formula & space group & system & functional & remark & result \\
\hline
C3H3BrN2O3 & P21/m & +1% biaxial strain in the (001) plane & r²SCAN+D3(BJ) & doubtful & m$_h$* (harmonic average over directions) 2.895 m_e \\
Pd5Ag2As & I4/mmm & - & PBEsol+DMFT & - & maximum dynamically screened moment of a d shell in the paramagnetic state 0.031 μB; largest instantaneous d-shell moment m$_{inst}$ 0.683 μB; m*/m$_{band}$ 1.046 \\